Computed values

With DFT (r2SCAN), we obtain for tetragonal SrCaS₂ (space group P4/mmm, No. 123) a mass density of 3.13 g/cc, an E_compound − E_competing phases of 32 meV atom⁻¹ and an atomization energy per atom of 4.88 eV per atom.
Calculations on cubic Co₂TiGe (space group Fm3̄m, No. 225) with DFT (r2SCAN) yield a mass density of 8.10 g/cc, an E_compound − E_competing phases of -50 meV atom⁻¹, an atomization energy per atom of 5.01 eV per atom and a density of states at the Fermi energy of 0.20 per eV per atom.
With DFT (r2SCAN), we obtain for monoclinic Li₂Fe(CO₃)₂ (space group P2₁/c, No. 14) a mass density of 2.23 g/cc, an E_compound − E_competing phases of 69 meV atom⁻¹ and an atomization energy per atom of 5.35 eV per atom.
With DFT (r2SCAN), we obtain for Ti₂SnC MAX phase a mass density of 6.31 g/cc, an E_compound − E_competing phases of -40 meV atom⁻¹, an atomization energy per atom of 5.84 eV per atom and a density of states at the Fermi energy of 0.43 per eV per atom. Experiment gives it a density of 6.36 g/cm³ (211 MAX phase, theoretical density from lattice parameters).
Calculations on LiBH3 (space group C2/m) with DFT (r2SCAN) yield a mass density of 0.95 g/cc, an E_compound − E_competing phases of 10 meV atom⁻¹ and an atomization energy per atom of 3.33 eV per atom.
With DFT (r2SCAN), we obtain for tetragonal TiFePt₂ (space group I4/mmm, No. 139) a mass density of 14.19 g/cc, an E_compound − E_competing phases of -22 meV atom⁻¹, an atomization energy per atom of 5.95 eV per atom and a density of states at the Fermi energy of 0.53 per eV per atom.
Calculations on tetragonal Y₂SbO₂ (space group I4/mmm, No. 139) with DFT (r2SCAN) yield a mass density of 5.61 g/cc, an E_compound − E_competing phases of -20 meV atom⁻¹, an atomization energy per atom of 6.27 eV per atom and a density of states at the Fermi energy of 0.13 per eV per atom.
Calculations on cubic ThAu₂Cd (space group Fm3̄m, No. 225) with DFT (r2SCAN) yield a mass density of 13.63 g/cc, an E_compound − E_competing phases of -46 meV atom⁻¹, an atomization energy per atom of 4.10 eV per atom and a density of states at the Fermi energy of 0.47 per eV per atom.
With DFT (r2SCAN), we obtain for tetragonal Ni₄CuGa₃ (space group P4/mmm, No. 123) a mass density of 9.05 g/cc, an E_compound − E_competing phases of 28 meV atom⁻¹, an atomization energy per atom of 4.18 eV per atom and a density of states at the Fermi energy of 0.57 per eV per atom.
Calculations on rhombohedral CaLaC (space group R3m, No. 160) with DFT (r2SCAN) yield a mass density of 3.75 g/cc, an E_compound − E_competing phases of 92 meV atom⁻¹, an atomization energy per atom of 4.64 eV per atom and a density of states at the Fermi energy of 0.40 per eV per atom.
Calculations on monoclinic BaMo₃O₁₀ (space group P2₁/c, No. 14) with DFT (r2SCAN) yield a mass density of 5.00 g/cc, an E_compound − E_competing phases of 6 meV atom⁻¹ and an atomization energy per atom of 5.74 eV per atom.
Calculations on 1T-ZrTe₂ (space group P3̄m1, No. 164) with r²SCAN+rVV10 yield a mass density of 6.17 g/cc, an E_compound − E_competing phases of -73 meV atom⁻¹, an atomization energy per atom of 4.69 eV per atom and a density of states at the Fermi energy of 0.20 per eV per atom. Experimentally, it has a density of 6.38 g/cm³ and a cohesive energy of 4.58 eV per atom (heats of formation).
With DFT (r2SCAN), we obtain for hexagonal Ti₂CAs (space group P6₃/mmc, No. 194) (spin polarisation off) a mass density of 5.72 g/cc, an atomization energy per atom of 5.97 eV per atom and a density of states at the Fermi energy of 0.64 per eV per atom.
With DFT (r2SCAN), we obtain for tetragonal LiBeP (space group P4/nmm, No. 129) a mass density of 1.99 g/cc, an E_compound − E_competing phases of -127 meV atom⁻¹ and an atomization energy per atom of 3.59 eV per atom. When LiBeP (P4/nmm) is measured, the density is 1.98 g/cm³ (anti-PbFCl type).
With DFT (r2SCAN), we obtain for tetragonal KRuO₄ (space group I4₁/a, No. 88) a mass density of 3.37 g/cc, an E_compound − E_competing phases of -17 meV atom⁻¹ and an atomization energy per atom of 4.31 eV per atom. When it is measured, the density is 3.32 g/cm³.
Calculations on CrB-type ScGa with DFT (r2SCAN) yield a mass density of 4.78 g/cc, an E_compound − E_competing phases of -35 meV atom⁻¹, an atomization energy per atom of 4.12 eV per atom and a density of states at the Fermi energy of 0.65 per eV per atom.
With r²SCAN+rVV10, we obtain for rhombohedral Mg₃Ga₂Se₆ (space group R3, No. 146) a mass density of 3.98 g/cc, an E_compound − E_competing phases of 55 meV atom⁻¹ and an atomization energy per atom of 3.59 eV per atom.
Calculations on NaCuO (space group I4/mmm) with DFT (r2SCAN) yield a mass density of 3.82 g/cc, an E_compound − E_competing phases of -50 meV atom⁻¹ and an atomization energy per atom of 3.71 eV per atom.
With DFT (r2SCAN), we obtain for cubic Mn₃GaC (space group Pm3̄m, No. 221) a mass density of 6.48 g/cc, an E_compound − E_competing phases of -9 meV atom⁻¹, an atomization energy per atom of 4.18 eV per atom and a density of states at the Fermi energy of 0.46 per eV per atom.
Calculations on Sr4Zn3GaH4 (space group Pmm2) with DFT (r2SCAN) yield a mass density of 3.94 g/cc, an atomization energy per atom of 2.38 eV per atom and a density of states at the Fermi energy of 0.307 per eV per atom.
Calculations on NdNi2Cd20 (space group Fd-3m) with DFT (r2SCAN) yield a mass density of 8.85 g/cc, an E_compound − E_competing phases of -1 meV atom⁻¹ and a density of states at the Fermi energy of 0.32 per eV per atom.
Calculations on Ag2ZnSnS4 (space group I-42m) with DFT (r2SCAN) yield a mass density of 4.78 g/cc, an E_compound − E_competing phases of 20 meV atom⁻¹ and an atomization energy per atom of 3.27 eV per atom. Experimentally, Ag2ZnSnS4 (pirquitasite, I-4) has a density of 4.822 g/cm³ (X-ray density, natural mineral).
With DFT (r2SCAN), we obtain for orthorhombic Zn₂PN₃ (space group Cmc2₁, No. 36) a mass density of 5.40 g/cc, an E_compound − E_competing phases of -202 meV atom⁻¹ and an atomization energy per atom of 4.00 eV per atom.
With r²SCAN+rVV10, we obtain for hexagonal SrIn₂Bi₂ (space group P6₃/mmc, No. 194) (spin polarisation off) a mass density of 6.86 g/cc, an atomization energy per atom of 2.93 eV per atom and a density of states at the Fermi energy of 0.027 per eV per atom.
With DFT (r2SCAN), we obtain for triclinic MgMo₃S₄ (space group P1̄, No. 2) a mass density of 5.15 g/cc, an E_compound − E_competing phases of -16 meV atom⁻¹ and an atomization energy per atom of 4.79 eV per atom.
Calculations on hexagonal ZnTi₆N₄ (space group P6₃/mmc, No. 194) with DFT (r2SCAN) yield a mass density of 5.32 g/cc, an E_compound − E_competing phases of 66 meV atom⁻¹, an atomization energy per atom of 5.92 eV per atom and a density of states at the Fermi energy of 0.59 per eV per atom.
With r²SCAN+rVV10, we obtain for tetragonal CoGa₂ (space group I4/mcm, No. 140) a mass density of 7.92 g/cc, an E_compound − E_competing phases of 86 meV atom⁻¹, an atomization energy per atom of 3.79 eV per atom and a density of states at the Fermi energy of 0.34 per eV per atom.
Calculations on cubic TiFeCoGe (space group F4̄3m, No. 216) with DFT (r2SCAN) yield a mass density of 7.98 g/cc, an E_compound − E_competing phases of 82 meV atom⁻¹, an atomization energy per atom of 4.87 eV per atom and a density of states at the Fermi energy of 0.27 per eV per atom.
With DFT (r2SCAN), we obtain for trigonal CaSiTeO₆ (space group P312, No. 149) a mass density of 4.55 g/cc, an E_compound − E_competing phases of 10 meV atom⁻¹ and an atomization energy per atom of 5.20 eV per atom.
Calculations on tetragonal CaYMn₄Ge₄ (space group P4/mmm, No. 123) with DFT (r2SCAN) yield a mass density of 5.74 g/cc, an E_compound − E_competing phases of 1 meV atom⁻¹, an atomization energy per atom of 4.01 eV per atom and a density of states at the Fermi energy of 0.28 per eV per atom.
With DFT (r2SCAN), we obtain for rhombohedral CaNbF₆ (space group R3̄m, No. 166) a mass density of 2.72 g/cc, an E_compound − E_competing phases of 28 meV atom⁻¹ and an atomization energy per atom of 5.33 eV per atom.
With r²SCAN+rVV10, we obtain for hexagonal SrYSi₄N₇ (space group P6₃mc, No. 186) a mass density of 4.20 g/cc, an E_compound − E_competing phases of -7 meV atom⁻¹ and an atomization energy per atom of 6.09 eV per atom.